DFT results

With ωB97M-V/SMD//B3LYP-D4, we obtain for aqueous Mo-O scission with H$_{2}$PO$_{4}$⁻ as the etching species (MoO$_{2}$(OH)-OMoO$_{2}$OH cluster for MoO$_{3}$) (microsolvated by 3 extra waters, 1 mol/L etchant, metal binds the entering ligand first) (remark: this method missed its lab check; the change with temperature is unreliable; the vibrations don't confirm a saddle; the metal has fewer neighbors than in many solids, so may react far more easily than its film; the metal may hold too few waters; ωB97M-V's barriers on metals are below measured ones; forms with a further bridge, which can be much lower, were left out) a Gibbs free energy barrier at 80 °C (largest rise from the reactants or any preceding minimum) of 35.4 kJ/mol, a log10 of the Eyring rate constant per bond (s⁻¹) at 80 °C and 1 M etchant of 7.6, a Gibbs free energy barrier at 160 °C (largest rise from the reactants or any preceding minimum) of 36.4 kJ/mol and a log10 of the Eyring rate constant per bond (s⁻¹) at 160 °C and 1 M etchant of 8.6.
With ωB97M-V/SMD//B3LYP-D4, we obtain for the silicon nitride wet-etch step in which aqueous HF with acetic acid breaks the Si-N bond of the model cluster Si(NHSiH$_{3}$)$_{2}$(OH)-NHSiH$_{3}$ (associative route in 1 M pre-associated etchant with 3 extra explicit solvent waters) (remark: this method missed its lab check; the change with temperature is unreliable; ωB97M-V's Si-N barriers are far below those from measured etch rates) a Gibbs free energy barrier at 80 °C (largest rise from the reactants or any preceding minimum) of 43.3 kJ/mol and a common logarithm of the transition-state theory (TST) rate per bond per second with 1 molar pre-associated etchant at 80 °C of 6.5.